r2SCAN predicts that a neutral In-site vacancy in ordered Sc0.5In0.25Ga0.25N in Pmmm, no. 47 (32-atom cell, from the pure elements) has an E_form of 4.06 eV.

r2SCAN gives Ga2InAs3(110) surface in C2221, no. 20 (16.5 Å film) an average nearest-neighbor distance ⟨dNN⟩ of 2.510 Å, a slab thickness between the outermost nuclei of 15.28 Å and a min. internuclear distance of 2.432 Å.

HSE06 predicts that In on the Zn site in ordered Cd0.5Zn0.5S in I-4m2, no. 119 (1 in 8) has a theoretical max. energy gap near EF of 1.921 eV and a theoretical HOMO-LUMO energy gap ΔEHL of 0.000 eV.

optB88-vdW predicts that a slab model of the (010) surface of In3ZrHf2 (about 13 Å thick ({110} on the underlying tetragonal axes), with Sn for the outermost In) has a work function φ of 3.87 eV.

PBEsol gives P on the Si site (site 4 of 10) in ordered Sn0.125Ge0.25Si0.625 in P3m1, no. 156 (1 in 30) a substitution energy of 0.26 eV.

HSE12 predicts that Au2CsP(110) surface in Cmcm, no. 63 (8.7 Å film) has a theoretical energy gap of 1.46 eV.

LDA gives a nanosheet of Al2Se5 in C2/m, no. 12 (4 layers) a theoretical energy gap of 1.22 eV.

PBEsol predicts that Zn on the Al site in AlWBa2O6 in Fm-3m, no. 225 (1 in 4) has an average DOS within approximately ±0.4 eV of the Fermi level of 0.397 states/eV per atom.

HSE06 predicts that a neutral Zr vacancy (next to 12 Mn and 4 Zr) in Zr3Mn8Ga in P3m1 (36-atom cell) (remark: doubtful: the cells may be in different spin or electronic states, so their differences needn't come from the stated change) has a total magnetization of the cell of 71.44 μ_B and a maximum site-projected spin moment of 3.521 μ_B.

HSE06 gives Cl on the S site in UOS in P4/nmm, no. 129 (1 in 8) a total magnetization of the cell of 16.87 μ_B and a maximum site-projected spin moment of 1.752 μ_B.

TASK gives a nanosheet of CdAt2 a valence band maximum below the vacuum level of 6.18 eV.

PBEsol predicts that CdSc2Se4 in I41/amd, no. 141 has a theoretical max. energy gap near EF of 0.342 eV and a theoretical HOMO-LUMO energy gap ΔEHL of 0.342 eV.

r2SCAN predicts that Ni3RuCu3Mo in Pmm2, no. 25 has a transverse sound velocity vt of the polycrystalline aggregate of 2.545 km s⁻¹ and an elastic-constant Debye temperature TD of 373.1 K.

PBEsol gives a neutral Ni-on-Ag antisite in Co4Ni3Ag in P2/m (32-atom cell) an average DOS within approximately ±0.4 eV of the Fermi level of 1.163 states/eV per atom, a near-EF spin polarization of -70.25 %, a total magnetization of the cell of 35.24 μ_B and a maximum site-projected spin moment of 1.768 μ_B.

PBEsol predicts that FeRuZrSc in F-43m, no. 216 has a lattice parameter a of 6.301 Å, a calculated density of 7.780 g/cm3, an average nearest-neighbor distance ⟨dNN⟩ of 2.729 Å and a min. internuclear distance of 2.729 Å.

PBEsol gives Pt substituting for Pd (site 6 of 7) in Pd13B2 in P-1 (1 in 26) an average DOS within approximately ±0.4 eV of the Fermi level of 1.030 states/eV per atom.

PBEsol+D3(BJ) gives a neutral Al-on-P antisite defect (site 2 of 3) in Al7P6As in Imm2, no. 44 (28-atom cell, from the pure elements) (remark: doubtful: it includes the strain energy of another functional's geometry) an E_form of 4.29 eV.

AM05 predicts that Si substituting for Al (site 6 of 6) in CoCu3Al6 in P3m1 (1 in 18) has an average DOS within approximately ±0.4 eV of the Fermi level of 0.239 states/eV per atom.

PET-MAD-S 1.6 (machine-learned potential) gives GaMg2 in P63/mmc, no. 194 an enthalpy of formation of -0.05 eV atom⁻¹. Experiment gives GaMg2 (P-62c) a formation enthalpy of -35.1 kJ/mol (referred to solid Mg and solid Ga).

PBEsol predicts that Ag2SeO4(001) surface in Fddd, no. 70 (9.4 Å film) has a surface energy γ of 0.35 J/m^2.

r2SCAN predicts that a neutral P vacancy (site 1 of 3) in Ga6N2P3As in P3m1 (36-atom cell, from the pure elements) has an E_form of 3.15 eV.

r2SCAN predicts that the (001) surface of Ag2Zn8Ga in C2/m (12.7 Å film) has an average nearest-neighbor distance ⟨dNN⟩ of 2.624 Å, a slab thickness between the outermost nuclei of 11.78 Å and a min. internuclear distance of 2.588 Å.

HSE06+D3(BJ) predicts that HfMo2S6 in P-31m has an average DOS within approximately ±0.4 eV of the Fermi level of 0.365 states/eV per atom.

r2SCAN gives a neutral Cd-site vacancy (site 2 of 3) in ZnHg2Cd3S6 in P3m1, no. 156 (48-atom cell, from the pure elements) (remark: doubtful) an E_form of 4.08 eV.

r2SCAN predicts that a neutral Ag-site vacancy (site 1 of 2) in SnAg2AsSe4 in P1, no. 1 (32-atom cell, from the pure elements) (remark: doubtful: the cells may differ in a second way, such as a distortion that only some of them made, so their differences needn't come from the stated change) has an E_form of 0.23 eV.

PBEsol predicts that ordered NaInAs0.75P0.25 in P1, no. 1 has a Voigt–Reuss–Hill shear modulus of 13.66 GPa, a VRH Young's modulus of 35.74 GPa, a highest Γ-point phonon frequency of the simulation cell of 261.2 cm^-1, a mixing energy relative to NaInP and NaInAs in the C2/m structure of 1.002 meV/atom, a VRH Poisson's ratio of 0.308 and a vL (polycrystal) of 3.395 km s⁻¹.

DD-r2SCANH predicts that a neutral In-site vacancy (site 1 of 3) in In3Sc3YN7 in Cm, no. 8 (42-atom cell) (remark: doubtful: the moment doesn't fit the electron count, so bands are partly filled on this k-mesh) has a theoretical max. energy gap near EF of 1.917 eV, a theoretical HOMO-LUMO energy gap ΔEHL of 0.000 eV, a total magnetization of the cell of 2.5 μ_B and a maximum site-projected spin moment of 0.554 μ_B.

PBEsol predicts that In on the Bi site in BiCu2LaO2Se2 in P4mm, no. 99 (1 in 4) has a substitution energy of 0.37 eV.

HSE06 predicts that zinc blende FeN in F-43m, no. 216 has a theoretical energy gap of 0.00 eV.

r2SCAN predicts that a neutral Sn-site vacancy in Sn3Ag4Se8 in R-3m, no. 166 (30-atom cell) has an average outward displacement of the defect's nearest neighbors of -0.054 Å and a largest displacement magnitude among host-lattice atoms of 1.198 Å.

SCAN+rVV10 gives a neutral Si-on-Al antisite in LiAlSi in F-43m (48-atom cell, from the pure elements) (remark: doubtful: the cell isn't fully relaxed) an E_form of 1.37 eV.

HSE06 gives Hf on the Cr site in C15 Cr2Nb in Fd-3m, no. 227 (6.25% Hf) an average DOS within approximately ±0.4 eV of the Fermi level of 0.564 states/eV per atom.